At the derived from first-order quasi-harmonic phonons in HSE06 (with r2SCAN's k-mesh correction) level, monoclinic aluminum niobate (space group C2/m) shows a mean linear CTE (300–1000 K) mismatch with 5 × 10⁻⁶/K (HSE06) of 0.01 ppm/°C.